Simulation summary

[r2SCAN molecular dynamics] rearranged form of fluorinated wurtzite ZnO(10-10), with F, recoil ejection of O from the surface, single trajectory, O bonded to 4 Zn atoms of the slab and 1.75 Å lower than the highest atom, given 7.915 eV of kinetic energy along the outward normal, 1.34 nm² supercell, T = 0 K: max. O restoring force = 4.28 eV/Å, O height change z − z0 at the peak restoring force = 1.51 angstrom, polar ejection angle θ as the O clears the surface = 24 °, lateral translational energy of O upon detachment from the surface = 0.07 eV, kinetic energy of the substrate when O clears the surface = 0.57 eV, largest substrate-atom displacement u_max at the instant the emitted O gets clear = 0.52 angstrom